Within HSE06 hybrid DFT, the (001) surface of LiFeSi2O6 in C2/c (9.9 Å film) (remark: not the ground state) is found to have a CBM depth below vacuum of 5.29 eV.

The (11-20) surface of KPbBi in P63mc (9.3 Å film) was studied in PET-OMAD-S (machine-learned potential), where its surface formation energy equals 0.26 J m-2.

Within DFT (PBEsol), rhombohedral LaZnAsN in R3m (remark: without LO-TO splitting) is found to have an ω_max(Γ) of 520 cm⁻¹.

Within r2SCAN meta-GGA, the (110) surface of NiCuAl2 in Fm-3m (6.2 Å film) is found to have a work function of 4.84 eV.

A Ga_In center (11-fold site) in rhombohedral Au7In6Sn2 in R3 (1 in 12) was studied in r2SCAN+SOC, where its DOS within ~0.4 eV of EF equals 0.376 states/eV per atom.

Within r2SCAN+D3(BJ), a W_Zr center in cubic ZrRuRhGa in F-43m (1 in 8) (remark: doubtful: it includes the strain energy of another functional's geometry) is found to have a substitution energy E_sub of 2.69 eV.

monoclinic Ta2TiNi3Al18 in C2 was studied in EAM (force field), where its B0 equals 82 GPa.

Within DFT-LDA, a sheet of Zr2TiSnTe8 in P2/m (2 layers) is found to have a work function of 5.31 eV.